First-principles data

Within PBEsol, Na2 O12 Sr1 V4 [No. 125] (under uniaxial strain of +1.5% in the [110] direction) is found to have a mean strain normal to the load axis of -0.444 %. Within PBE, Bi1 O6 Pb2 Ta1 [No. 148] (under uniaxial strain of +1% in the [112̄0] direction) is found to have a mean strain normal to the load axis of -0.352 %. Ga1 In1 Sb2 [No. 156] (under uniaxial strain of +3% in the [11̄00] direction) was studied in PBE, where its mean strain normal to the load axis equals -0.736 %. Within PBEsol, zircon-type scandium phosphate [No. 141] (under uniaxial strain of -0.75% in the [110] direction) is found to have a mean strain normal to the load axis of 0.265 %. wurtzite zinc oxide [No. 186] (under uniaxial strain of +0.5% in the [0001] direction) was studied in PBE, where its mean strain normal to the load axis equals -0.158 %. Within PBE, MAX-phase Ta₂GaC (under uniaxial strain of -1% in the [0001] direction) is found to have a mean strain normal to the load axis of 0.361 %. C1 Si3 Y5 [No. 193] (under uniaxial strain of +3.6% in the [11̄00] direction) was studied in PBE, where its mean strain normal to the load axis equals -0.874 %. Within PBE+D3(BJ), Co1 Ni1 O4 [No. 166] (under uniaxial strain of -4.5% in the [112̄0] direction) is found to have a mean strain normal to the load axis of 1.265 %. MgZnO2 [P3m1] (+1.5% uniaxial strain along [0001]) was studied in PBEsol, where its mean strain normal to the load axis equals -0.464 %. Ga1 N4 Sc1 Y2 [No. 166] (under uniaxial strain of -3% in the [11̄00] direction) was studied in r2SCAN, where its mean strain normal to the load axis equals 1.260 %. Mo1 O12 W3 [No. 107] (under uniaxial strain of +1% in the [110] direction) was studied in LDA, where its mean strain normal to the load axis equals -0.356 %. SnPt2Se6 [P-3m1] (+2% uniaxial strain along [0001]) was studied in PBE+D3(BJ), where its mean strain normal to the load axis equals -0.298 %. Co4 Ge1 Si3 [No. 146] (under uniaxial strain of +1% in the [11̄00] direction) was studied in PBE, where its mean strain normal to the load axis equals -0.275 %. Within r2SCAN, Ba1 Ca1 O6 Ti2 [No. 123] (under uniaxial strain of +1% in the [110] direction) is found to have a mean strain normal to the load axis of -0.230 %. Within r2SCAN, niobium dioxide [No. 88] (under uniaxial strain of -0.8% in the [001] direction) is found to have a mean strain normal to the load axis of 0.272 %. Within LDA, MnFe2Ni [P4/mmm] (+1% uniaxial strain along [001]) (remark: doubtful) is found to have a mean strain normal to the load axis of -0.326 %. Mg1 O4 Sn1 Zn2 [No. 111] (under uniaxial strain of -1.6% in the [001] direction) was studied in PBE, where its mean strain normal to the load axis equals 0.646 %. Within PBEsol, praseodymium(III) oxide [No. 164] (under uniaxial strain of +0.5% in the [0001] direction) is found to have a mean strain normal to the load axis of -0.121 %. Within PBEsol, LaYAl2O6 [R32] (+1.2% uniaxial strain along [0001]) is found to have a mean strain normal to the load axis of -0.223 %. Within PBEsol, Al2 Au3 Cu2 Pd2 [No. 156] (under uniaxial strain of -0.75% in the [0001] direction) is found to have a mean strain normal to the load axis of 0.226 %. Within PBE+D3(BJ), S7 Se1 Sn3 Ti1 [No. 156] (under uniaxial strain of -2.4% in the [11̄00] direction) is found to have a mean strain normal to the load axis of 0.604 %. Ag1 In2 [No. 160] (under uniaxial strain of +0.75% in the [112̄0] direction) was studied in PBE (remark: doubtful: the cells may differ in a second way, such as a distortion that only some of them made, so their differences needn't come from the stated change), where its mean strain normal to the load axis equals -0.084 %. S4 Sn1 Ti1 [No. 82] (under uniaxial strain of +3% in the [001] direction) was studied in LDA, where its mean strain normal to the load axis equals -1.432 %. Cl3 Cs2 Ge1 I3 [No. 160] (under uniaxial strain of +0.75% in the [0001] direction) was studied in PBEsol, where its mean strain normal to the load axis equals -0.114 %. Within PBEsol, Fe7 Ni1 [No. 187] (under uniaxial strain of -2% in the [0001] direction) is found to have a mean strain normal to the load axis of 0.353 %. Hf3 N5 Zr2 [No. 166] (under uniaxial strain of +3% in the [010] direction) was studied in PBE, where its mean strain normal to the load axis equals -0.773 %. Within PBEsol, Al1 Ga4 In1 N6 [No. 156] (under uniaxial strain of -2% in the [0001] direction) is found to have a mean strain normal to the load axis of 0.464 %. Ge1 Si1 Ta1 [No. 107] (under uniaxial strain of +1% in the [110] direction) was studied in PBE, where its mean strain normal to the load axis equals -0.108 %. Co2 Ni1 Ru1 Si8 [No. 160] (under uniaxial strain of -2% in the [0001] direction) was studied in PBE, where its mean strain normal to the load axis equals 0.644 %. Within PBE, hafnium titanate [No. 7] (under uniaxial strain of +3.6% in the [010] direction) is found to have a mean strain normal to the load axis of -1.194 %. Mg6 N2 P1 Sb1 [No. 123] (under uniaxial strain of -3.6% in the [110] direction) was studied in PBEsol, where its mean strain normal to the load axis equals 0.699 %. Ga2TeSe [P-6m2] (-0.8% uniaxial strain along [1-100]) was studied in PBE+D3(BJ), where its mean strain normal to the load axis equals 0.184 %.